LuThAl6(11-20) surface (P-6m2, #187), 15.7 Å film by r2SCAN+D3(BJ)-ATM → specific surface energy 1.56 J/m²
Al(111) surface (Fm-3m, #225), 14.0 Å film by DFT (PBEsol) → specific surface energy 0.97 J/m² [measured: Al (fcc, Fm-3m): mean surface energy 1.14 J/m²]
TiNbCN (R3m), (11-20) surface, 9.2 Å film by MACE-MPA-0 (machine-learned potential) → specific surface energy 2.47 J/m²
α-Ti2O3(10-11) surface, 8.3 Å film by MACE-MPA-0 (machine-learned potential) → specific surface energy 1.23 J/m²
w-BN(11-20) surface (P63mc, #186), 10.2 Å film by non-SCC DFTB+LJ (tight binding) → specific surface energy 1.48 J/m²
ordered CoGe0.5Si0.5(100) surface (C2/m, #12), 17.3 Å film by MACE-MPA-0 (machine-learned potential) → specific surface energy 1.68 J/m²
ordered Ge0.5Si0.5O2(100) surface (P-421m, #113), 4.4 Å film by PET-OMat-S+D3(BJ) (machine-learned potential) → specific surface energy 0.64 J/m²
MgGeO3(100) surface (C2/m, #12), 5.3 Å film by DFT-LDA (remark: doubtful: it includes the strain energy of another functional's geometry) → specific surface energy 1.15 J/m²
PtNi2(001) surface (Immm, #71), 3.9 Å film by MEAM (force field) → specific surface energy 1.53 J/m²
RbFe2As2(101) surface (I4/mmm, #139), 3.6 Å film by DFT (PBE) (remark: doubtful: it includes the strain energy of another functional's geometry) → specific surface energy 0.79 J/m²
TiNi2AuZn2(110) surface (P4mm, #99), 8.4 Å film by DFT (PBE) → specific surface energy 1.30 J/m²
MnZnSe2(10-10) surface (P-3m1, #164), 13.0 Å film by DFT-LDA (remark: doubtful: it includes the strain energy of another functional's geometry) → specific surface energy 0.63 J/m²
tetragonal MoO2(100) surface, 7.0 Å film by MACE-MPA-0 (machine-learned potential) → specific surface energy 1.15 J/m²
CuAl4 (I4/m), (001) surface, 7.9 Å film by EAM (force field) → specific surface energy 1.08 J/m²
ScYAlN3 (P3m1), (11-20) surface, 9.5 Å film by DFT (PBE) (remark: doubtful: it includes the strain energy of another functional's geometry) → specific surface energy 1.83 J/m²
B1 ZrN(110) surface, 6.5 Å film by DFT (PBEsol) (remark: doubtful: it includes the strain energy of another functional's geometry) → specific surface energy 2.93 J/m²